Simulation summary

amorphous C83N9Si8 at 2.609 g/cm³ by r2SCAN+rVV10 (remark: a learned potential made the glass) -> Young's modulus 320.578 GPa, average coordination number 3.231, average distance between bonded atoms 1.516 angstrom, energy of formation ΔE_f 0.441 eV atom⁻¹, scalar pressure 3.163 GPa